DFT results

Within HSE06 ΔSCF on r2SCAN+rVV10 geometries, a Si atom (in C4H12NSi; bonded to 2 C and N, and to O of the surface) of reacted SiMe2(NMe2)2 (split into C4H12NSi (on Al and O) and C2H6N (on Al)) on clean α-Al2O3(0001) slab (adsorbed at a surface density of 0.73 × 10¹⁴ per cm²) (remark: not checked against measurements; other products may be lower) is found to have a ΔEb(Si 2p3/2) vs. gas-phase (CH3)2Si[N(CH3)2]2 (Si bonded to 2 N and 2 C) of 0.75 eV.
Within HSE06 ΔSCF on r2SCAN+rVV10 geometries, a surface Zn atom (bonded to 4 O; 2.5 Å below the adsorbate-free surface's top heavy atom) beside the adsorbed product of the step O-H* + AlMe3 → O-AlMe2* + CH4 on amorphous InGaZnO4 with 6.9 OH groups/nm² (adsorbed at a surface density of 0.86 × 10¹⁴ per cm²) (remark: its lab check passed, but had no case like this; one small patch, and a learned potential made the glass; the surface is metastable, as it has a lower form; the product may have lower forms) is found to have a Zn 2p3/2 chemical shift referenced to the substrate's own Zn 2p3/2 line of 0.17 eV.
Within r²SCAN, interstitial molecular O2 in amorphous indium gallium oxide (In:Ga = 1:5) (at a void-edge site hosting molecular O2 (S = 1) at q = 0, neither O coordinated to a metal) (remark: a learned potential made the glass; not checked against measurements, and a related check on crystals missed; one site in one model) is found to have a charge-state transition level (0/-1) under the CBM of 0.90 eV.
Interstitial Ru in YAG (Y3Al5O12) (Ia-3d) was studied in DD-RSH-CAM (remark: a lower state may be missing; this method missed its lab check on levels), where its zero-phonon line for electron capture in charge state +3 equals 4.59 eV, its lattice relaxation energy for electron capture by the +3 charge state equals 1.17 eV, its avg. phonon energy (e⁻ capture at q = +3) equals 82 meV, its lower bound to the Huang-Rhys S factor for electron capture at a centre in charge state +3 equals 14.3, its classical ΔEb for nonradiative electron capture at charge +3 equals 2.48 eV and its Eem (radiative e⁻ capture, initial charge +3) equals 3.42 eV.
Within r²SCAN, a nearest-neighbor H(i)–N(O) pair in low quartz (SiO2) (charge +1, C1 symmetry, local vibrational mode: the only one, mainly a stretch of N-H) is found to have a kinetic energy distribution (KED) fraction for the H atom in the defect of 0.93, a kinetic energy distribution (KED) fraction for the N atom in the defect of 0.07 and an inclination to the c axis of the motion of the hydrogen atom in the defect of 80 °.
Within RPBE on r2SCAN geometries, the antiphase boundary on (110) in RuAl (Pm-3m) (with a shift of 1/2[1-11], after sliding sideways from the ideal structure, under 2% compressive biaxial strain in the plane) (remark: the same calculation in r2SCAN missed its lab check) is found to have a planar fault energy of 511 mJ/m².
Within HSE06 on r2SCAN geometries, an O atom (bonded to 3 Ga at 1.87 to 1.91 Å) in amorphous 1:3:6 indium-gallium-zinc oxide (undefected host, quenched structure no. 3) (remark: such values missed their lab check; a learned potential made the glass) is found to have a C_Q(¹⁷O) of 5.84 MHz.
The reaction HBr(g) → Br(surface) + 1/2 H2(g) on initially bare Si0.5Ge0.5(100), with buckled dimers (p(2×2)), after adsorbing 8.2 Br per nm² (1.23 nm² cell) was studied in HSE06//r2SCAN+rVV10 (remark: r2SCAN+rVV10 missed its lab check on metals; a rebuilt layer, which a real surface needn't reach; one random arrangement of the alloy), where its mean differential reaction energy over the range from zero to this coverage equals -1.11 eV.